First-principles data

| compound | symmetry | functional | ΔE_mix vs. P3221 SiO2 and P3221 GeO2 [meV per atom] |
|---|---|---|---|
| Si2GeO6 | No. 5 | SevenNet-0+D3(BJ) (machine-learned potential) | 12.87 |